Computed values

Task: estimate the r2SCAN result for Ag3AuBi4Cs8 in C2/m.
Answer: ΔH_mix relative to Cs2AuBi (Cmcm) and Cs2AgBi (Cmcm) 0.853 meV/atom